Simulation summary

the gas-phase reaction Zr(vinyl)(OMe)3 → ZrH(OMe)3 + C2H2 was studied in transition-state theory on ωB97M-V//PBE0-D3(BJ) (remark: not checked against measurements), where its log10 of the high-pressure rate constant in s⁻¹ (200 °C) equals -8.1, its log10 of the high-pressure rate constant in s⁻¹ (300 °C) equals -4.3 and its log10 of the high-pressure rate constant in s⁻¹ (400 °C) equals -1.7. Within transition-state theory on ωB97M-V//PBE0-D3(BJ), the gas-phase reaction GaH2(SiMe3) → GaH + SiHMe3 (remark: not checked against measurements) is found to have a log10 of the high-pressure rate constant in s⁻¹ (200 °C) of -2.9, a log10 of the high-pressure rate constant in s⁻¹ (300 °C) of -0.3 and a log10 of the high-pressure rate constant in s⁻¹ (400 °C) of 1.6. Within transition-state theory on PBE0-D3(BJ), the gas-phase reaction SnCl3(NEt2) → SnCl3(NHEt) + C2H4 (remark: not checked against measurements) is found to have a log10 of the high-pressure rate constant in s⁻¹ (200 °C) of -15.2, a log10 of the high-pressure rate constant in s⁻¹ (300 °C) of -10.2 and a log10 of the high-pressure rate constant in s⁻¹ (400 °C) of -6.6. Within transition-state theory on r²SCAN-D4//ωB97M-V, the gas-phase reaction B(iBu)3 → BH(iBu)2 + Me2C=CH2 (remark: not checked against measurements; the saddle lies below the separated products) is found to have a log10 of the high-pressure rate constant in s⁻¹ (200 °C) of 0.9, a log10 of the high-pressure rate constant in s⁻¹ (300 °C) of 3.0 and a log10 of the high-pressure rate constant in s⁻¹ (400 °C) of 4.5. the gas-phase reaction WHF4 → WF3 + HF was studied in transition-state theory on PBE0-D3(BJ) (remark: not checked against measurements; the products need a change of spin), where its log10 of the high-pressure rate constant in s⁻¹ (200 °C) equals -8.0, its log10 of the high-pressure rate constant in s⁻¹ (300 °C) equals -4.2 and its log10 of the high-pressure rate constant in s⁻¹ (400 °C) equals -1.6. the gas-phase reaction MoHCl3(NCMe)2 → MoCl2(NCMe)2 + HCl (NCMe: acetonitrile) was studied in transition-state theory on ωB97M-V//PBE0-D3(BJ) (remark: not checked against measurements; the products need a change of spin), where its log10 of the high-pressure rate constant in s⁻¹ (200 °C) equals -1.9, its log10 of the high-pressure rate constant in s⁻¹ (300 °C) equals 0.9 and its log10 of the high-pressure rate constant in s⁻¹ (400 °C) equals 2.9. the gas-phase reaction InMe2(NHiPr) → InMe2(NH2) + propene was studied in transition-state theory on ωB97M(2)//PBE0-D3(BJ) (remark: not checked against measurements), where its log10 of the high-pressure rate constant in s⁻¹ (200 °C) equals -17.2, its log10 of the high-pressure rate constant in s⁻¹ (300 °C) equals -11.8 and its log10 of the high-pressure rate constant in s⁻¹ (400 °C) equals -8.0. Within transition-state theory on ωB97M(2)//PBE0-D3(BJ), the gas-phase reaction Si(NHMe)(NMe2)3 → SiH(NMe2)3 + HN=CH2 (remark: not checked against measurements) is found to have a log10 of the high-pressure rate constant in s⁻¹ (200 °C) of -24.9, a log10 of the high-pressure rate constant in s⁻¹ (300 °C) of -18.3 and a log10 of the high-pressure rate constant in s⁻¹ (400 °C) of -13.8. the gas-phase reaction Hf(NMe2)3(StBu) → Hf(NMe2)3(SH) + Me2C=CH2 was studied in transition-state theory on ωB97M(2)//PBE0-D3(BJ) (remark: not checked against measurements), where its log10 of the high-pressure rate constant in s⁻¹ (200 °C) equals -11.1, its log10 of the high-pressure rate constant in s⁻¹ (300 °C) equals -6.7 and its log10 of the high-pressure rate constant in s⁻¹ (400 °C) equals -3.5. Within transition-state theory on ωB97M-V//PBE0-D3(BJ), the gas-phase reaction P(NHMe)3 → PH(NHMe)2 + HN=CH2 (remark: not checked against measurements) is found to have a log10 of the high-pressure rate constant in s⁻¹ (200 °C) of -18.4, a log10 of the high-pressure rate constant in s⁻¹ (300 °C) of -12.8 and a log10 of the high-pressure rate constant in s⁻¹ (400 °C) of -8.9. the gas-phase reaction AlMe2(NEtMe) → AlMe2(NHMe) + C2H4 was studied in transition-state theory on CCSD(T)//ωB97M-V (remark: not checked against measurements), where its log10 of the high-pressure rate constant in s⁻¹ (200 °C) equals -19.3, its log10 of the high-pressure rate constant in s⁻¹ (300 °C) equals -13.5 and its log10 of the high-pressure rate constant in s⁻¹ (400 °C) equals -9.4. the gas-phase reaction La(nPr)3 → LaH(nPr)2 + propene was studied in transition-state theory on r²SCAN-D4//PBE0-D3(BJ) (remark: not checked against measurements; the saddle lies below the separated products), where its log10 of the high-pressure rate constant in s⁻¹ (200 °C) equals 5.1, its log10 of the high-pressure rate constant in s⁻¹ (300 °C) equals 6.7 and its log10 of the high-pressure rate constant in s⁻¹ (400 °C) equals 7.7. the gas-phase reaction SiF3(NiPr2) → SiF3(NHiPr) + propene was studied in transition-state theory on r²SCAN-D4//PBE0-D3(BJ) (remark: not checked against measurements), where its log10 of the high-pressure rate constant in s⁻¹ (200 °C) equals -15.2, its log10 of the high-pressure rate constant in s⁻¹ (300 °C) equals -10.2 and its log10 of the high-pressure rate constant in s⁻¹ (400 °C) equals -6.6. Within transition-state theory on PBE0-D3(BJ), the gas-phase reaction SEt2 → SHEt + C2H4 (remark: not checked against measurements) is found to have a log10 of the high-pressure rate constant in s⁻¹ (200 °C) of -16.1, a log10 of the high-pressure rate constant in s⁻¹ (300 °C) of -10.8 and a log10 of the high-pressure rate constant in s⁻¹ (400 °C) of -7.1. Within transition-state theory on PBE0-D3(BJ), the gas-phase reaction InH2Cl → InH + HCl (remark: not checked against measurements) is found to have a log10 of the high-pressure rate constant in s⁻¹ (200 °C) of -5.4, a log10 of the high-pressure rate constant in s⁻¹ (300 °C) of -2.1 and a log10 of the high-pressure rate constant in s⁻¹ (400 °C) of 0.3. Within transition-state theory on PBE0-D3(BJ), the gas-phase reaction SiH3Me → SiH2 + CH4 (remark: not checked against measurements) is found to have a log10 of the high-pressure rate constant in s⁻¹ (200 °C) of -18.0, a log10 of the high-pressure rate constant in s⁻¹ (300 °C) of -12.4 and a log10 of the high-pressure rate constant in s⁻¹ (400 °C) of -8.5. Within transition-state theory on PBE0-D3(BJ), the gas-phase reaction Lu(NEtMe)3 → LuH(NEtMe)2 + MeN=CHMe (remark: not checked against measurements; the saddle lies below the separated products) is found to have a log10 of the high-pressure rate constant in s⁻¹ (200 °C) of 0.1, a log10 of the high-pressure rate constant in s⁻¹ (300 °C) of 3.7 and a log10 of the high-pressure rate constant in s⁻¹ (400 °C) of 6.3. the gas-phase reaction Nb(OtBu)5 → Nb(OH)(OtBu)4 + Me2C=CH2 was studied in transition-state theory on PBE0-D3(BJ)//ωB97M-V (remark: not checked against measurements), where its log10 of the high-pressure rate constant in s⁻¹ (200 °C) equals -8.5, its log10 of the high-pressure rate constant in s⁻¹ (300 °C) equals -4.5 and its log10 of the high-pressure rate constant in s⁻¹ (400 °C) equals -1.8. Within transition-state theory on r²SCAN-D4//PBE0-D3(BJ), the gas-phase reaction SbH2(NEtMe) → SbH3 + MeN=CHMe (remark: not checked against measurements) is found to have a log10 of the high-pressure rate constant in s⁻¹ (200 °C) of -13.3, a log10 of the high-pressure rate constant in s⁻¹ (300 °C) of -8.6 and a log10 of the high-pressure rate constant in s⁻¹ (400 °C) of -5.3. Within transition-state theory on r²SCAN-D4//PBE0-D3(BJ), the gas-phase reaction Te(NEtMe)2 → Te(NHMe)(NEtMe) + C2H4 (remark: not checked against measurements) is found to have a log10 of the high-pressure rate constant in s⁻¹ (200 °C) of -13.1, a log10 of the high-pressure rate constant in s⁻¹ (300 °C) of -8.4 and a log10 of the high-pressure rate constant in s⁻¹ (400 °C) of -5.2. the gas-phase reaction Se(nPr)2 → SeH(nPr) + propene was studied in transition-state theory on ωB97M(2)//PBE0-D3(BJ) (remark: not checked against measurements), where its log10 of the high-pressure rate constant in s⁻¹ (200 °C) equals -18.3, its log10 of the high-pressure rate constant in s⁻¹ (300 °C) equals -12.6 and its log10 of the high-pressure rate constant in s⁻¹ (400 °C) equals -8.6. the gas-phase reaction W(OMe)6 → WH(OMe)5 + HCHO was studied in transition-state theory on ωB97M-V//PBE0-D3(BJ) (remark: not checked against measurements), where its log10 of the high-pressure rate constant in s⁻¹ (200 °C) equals -13.0, its log10 of the high-pressure rate constant in s⁻¹ (300 °C) equals -8.4 and its log10 of the high-pressure rate constant in s⁻¹ (400 °C) equals -5.1. the gas-phase reaction ZnH(SH) → Zn + H2S was studied in transition-state theory on ωB97M(2)//PBE0-D3(BJ) (remark: not checked against measurements), where its log10 of the high-pressure rate constant in s⁻¹ (200 °C) equals -18.4, its log10 of the high-pressure rate constant in s⁻¹ (300 °C) equals -12.7 and its log10 of the high-pressure rate constant in s⁻¹ (400 °C) equals -8.8. the gas-phase reaction Al(tBu)3 → AlH(tBu)2 + Me2C=CH2 was studied in transition-state theory on PBE0-D3(BJ) (remark: not checked against measurements), where its log10 of the high-pressure rate constant in s⁻¹ (200 °C) equals -0.1, its log10 of the high-pressure rate constant in s⁻¹ (300 °C) equals 2.2 and its log10 of the high-pressure rate constant in s⁻¹ (400 °C) equals 3.9. Within transition-state theory on ωB97M(2)//PBE0-D3(BJ), the gas-phase reaction Si(tBu)(OMe)3 → SiH(OMe)3 + Me2C=CH2 (remark: not checked against measurements) is found to have a log10 of the high-pressure rate constant in s⁻¹ (200 °C) of -26.0, a log10 of the high-pressure rate constant in s⁻¹ (300 °C) of -19.3 and a log10 of the high-pressure rate constant in s⁻¹ (400 °C) of -14.5. the gas-phase reaction Hf(MeCp)(NMe2)3 → Hf(MeCp)H(NMe2)2 + MeN=CH2 was studied in transition-state theory on CCSD(T)//PBE0-D3(BJ) (remark: not checked against measurements), where its log10 of the high-pressure rate constant in s⁻¹ (200 °C) equals -9.2, its log10 of the high-pressure rate constant in s⁻¹ (300 °C) equals -5.4 and its log10 of the high-pressure rate constant in s⁻¹ (400 °C) equals -2.7. the gas-phase reaction SbH2(NCO) → SbH + HNCO was studied in transition-state theory on ωB97M-V//PBE0-D3(BJ) (remark: not checked against measurements; the products need a change of spin), where its log10 of the high-pressure rate constant in s⁻¹ (200 °C) equals -9.4, its log10 of the high-pressure rate constant in s⁻¹ (300 °C) equals -5.3 and its log10 of the high-pressure rate constant in s⁻¹ (400 °C) equals -2.5. the gas-phase reaction PH2(NEt2) → PH3 + EtN=CHMe was studied in transition-state theory on ωB97M(2)//PBE0-D3(BJ) (remark: not checked against measurements), where its log10 of the high-pressure rate constant in s⁻¹ (200 °C) equals -23.3, its log10 of the high-pressure rate constant in s⁻¹ (300 °C) equals -16.8 and its log10 of the high-pressure rate constant in s⁻¹ (400 °C) equals -12.3. the gas-phase reaction Hf(NMe2)3(O2CH) → HfH(NMe2)3 + CO2 was studied in transition-state theory on PBE0-D3(BJ) (remark: not checked against measurements), where its log10 of the high-pressure rate constant in s⁻¹ (200 °C) equals -6.4, its log10 of the high-pressure rate constant in s⁻¹ (300 °C) equals -3.0 and its log10 of the high-pressure rate constant in s⁻¹ (400 °C) equals -0.5. the gas-phase reaction InCl2(NMe2) → InHCl2 + MeN=CH2 was studied in transition-state theory on ωB97M(2)//PBE0-D3(BJ) (remark: not checked against measurements), where its log10 of the high-pressure rate constant in s⁻¹ (200 °C) equals -5.2, its log10 of the high-pressure rate constant in s⁻¹ (300 °C) equals -1.9 and its log10 of the high-pressure rate constant in s⁻¹ (400 °C) equals 0.4. the gas-phase reaction InH2(vinyl) → InH + C2H4 was studied in transition-state theory on ωB97M-V//PBE0-D3(BJ) (remark: not checked against measurements), where its log10 of the high-pressure rate constant in s⁻¹ (200 °C) equals -12.5, its log10 of the high-pressure rate constant in s⁻¹ (300 °C) equals -8.0 and its log10 of the high-pressure rate constant in s⁻¹ (400 °C) equals -4.8. the gas-phase reaction SeH(NH2) → Se + NH3 was studied in transition-state theory on ωB97M-V//PBE0-D3(BJ) (remark: not checked against measurements; the products need a change of spin), where its log10 of the high-pressure rate constant in s⁻¹ (200 °C) equals -4.5, its log10 of the high-pressure rate constant in s⁻¹ (300 °C) equals -1.4 and its log10 of the high-pressure rate constant in s⁻¹ (400 °C) equals 0.8.